Calculations on NbOBrCl (C2) with r2SCAN+rVV10 yield a decomposition energy (negative if stable) of -2 meV atom⁻¹. Calculations on BaNiPbSn<sub>3</sub> (Cmcm) with DFT-r2SCAN yield a decomposition energy (negative if stable) of 64 meV atom⁻¹ and a density of states at the Fermi level of 0.50 per eV per atom. Calculations on HoAgCdZn (F-43m) with DFT-r2SCAN yield a decomposition energy (negative if stable) of 20 meV atom⁻¹ and a density of states at the Fermi level of 0.36 per eV per atom. Calculations on VCrB<sub>4</sub> (R-3m) with DFT-r2SCAN yield a decomposition energy (negative if stable) of 10 meV atom⁻¹ and a density of states at the Fermi level of 0.39 per eV per atom. With r2SCAN+rVV10, we obtain for SrZnO<sub>2</sub> (Pnma) a decomposition energy (negative if stable) of -14 meV atom⁻¹. With DFT-r2SCAN, we obtain for LiMgPt<sub>3</sub>Zn (P3m1) a decomposition energy (negative if stable) of 18 meV atom⁻¹. With r2SCAN+rVV10, we obtain for LiAgTe (F-43m) a decomposition energy (negative if stable) of 22 meV atom⁻¹. Calculations on NaTh<sub>2</sub>S<sub>6</sub> (Pmm2) with r2SCAN+rVV10 yield a decomposition energy (negative if stable) of 91 meV atom⁻¹ and a density of states at the Fermi level of 0.06 per eV per atom. With DFT-r2SCAN, we obtain for LiHg(BF4)F2 (P1) a decomposition energy (negative if stable) of 43 meV atom⁻¹. With r2SCAN+rVV10, we obtain for Bi2O2S (I4/mmm) a decomposition energy (negative if stable) of -45 meV atom⁻¹. Calculations on W<sub>2</sub>TcAsSe<sub>5</sub> (Cm) with optB86b-vdW yield a decomposition energy (negative if stable) of 47 meV atom⁻¹. With r2SCAN+rVV10, we obtain for KBa<sub>2</sub>NbS<sub>4</sub>F<sub>2</sub> (P-1) a decomposition energy (negative if stable) of 66 meV atom⁻¹. With DFT-r2SCAN, we obtain for TlPaO<sub>4</sub> (P4/nbm) a decomposition energy (negative if stable) of 28 meV atom⁻¹. Calculations on BaCdSbH (P3m1) with DFT-r2SCAN yield a decomposition energy (negative if stable) of -81 meV atom⁻¹. With DFT-r2SCAN, we obtain for BeW<sub>2</sub>O<sub>7</sub> (Pnn2) a decomposition energy (negative if stable) of 94 meV atom⁻¹. With r2SCAN+rVV10, we obtain for Cs<sub>2</sub>TeSe<sub>2</sub> (Imm2) a decomposition energy (negative if stable) of 21 meV atom⁻¹.